Q: What does PBEsol ΔSCF on r2SCAN+rVV10 geometries give for a W atom (bonded to 6 F, and to O of the surface) of intact adsorbed WF6 on amorphous HfO2 with 6.7 F per nm² (coverage 0.84 per nm²) (remark: its lab check passed, but had no case like this; one small patch, and a learned potential made the glass; the surface is metastable, as it has a lower form; its calibration, in a metal, may not carry over; a bond of the surface opens; less sure, as electrons probably drifted into a level that the hole pulls down; functionals disagree widely; less sure for a transition metal in a compound)?
A: The BE(W 4f7/2) relative to E_vac of the surface prior to adsorption (single-line experimental calibration) is 42.29 eV.

Q: What does HSE06 give for an O vacancy with added 2 H near the interface of SiO2 on 4H-SiC(11-20) (within non-crystalline SiO2, 0.6 Å from interface no. 1) (remark: one site in one model; a nearby site is lower; a lower state of another sort isn't counted; not checked against measurements)?
A: The energy released on binding 2 free H atoms at constant charge +2 is 6.31 eV.

Task: estimate the harmonic transition-state theory on rev-vdW-DF2 result for the Ni(CH2CHCH2)(CH2CCH2)–H bond-breaking step Ni(CH2CHCH2)2* → Ni(CH2CHCH2)(CH2CCH2)* + H* on Ni-terminated δ-Ni2Si(100) (b < a < c) with 13.4 Si nm⁻² preadsorbed (1.05 nm² surface supercell) (remark: this method missed its lab check on clean surfaces' barriers; the surface itself rearranges; the barrier may be far too high, as the path may not begin at the reactant's lowest pose; DFT didn't follow the whole path; may be too fast, as any rise to the separated fragments isn't counted).
Answer: base-10 logarithm of the forward reaction rate constant in s⁻¹ at 200 °C -3.2, base-10 logarithm of the forward reaction rate constant in s⁻¹ at 300 °C -0.5 and base-10 logarithm of the forward reaction rate constant in s⁻¹ at 400 °C 1.4

Q: What does r2SCAN ΔSCF on r2SCAN+rVV10 geometries give for a C atom (in C2H5; bonded to 3 H and C; one of 2 alike) of reacted GaEt3 (split into C2H5Ga (on Ir) and 2 × C2H5 (on Ir)) on bare Ir(111) (coverage 0.98 per nm²) (remark: its lab check passed, but had no case like this; other products may be lower)?
A: The C 1s core-level binding energy (CLBE, Fermi-level reference, aligned to one measured peak) is 283.66 eV.